Calculated properties

RPBE at r2SCAN's lattice predicts that an O–O defect pair (O_{N}–O_{N}) in wurtzite AlN (charge -2, C1 symmetry) has a shortest O–Al bond length at the defect of 1.739 Å and an avg. O–Al separation (2 Al neighbours, O of the defect more distant from its closest Al) of 1.773 Å.
r2SCAN+rVV10 predicts that a surface O atom (bonded to Al, and to Si of the adsorbate; 0.1 Å below the adsorbate-free surface's top heavy atom) beside the adsorbed product of the step O-H* + SiH3(NiPr2) → O-SiH3* + HNiPr2 on amorphous Al2O3 with 7.2 OH per nm² (coverage 0.90 per nm²) (remark: one small patch, and a learned potential made the glass; the surface is metastable, as it has a lower form; the product may have lower forms) has a d(O–Al) of 1.73 Å and an interatomic distance of the O-Si bond (substrate to adsorbate) of 1.61 Å.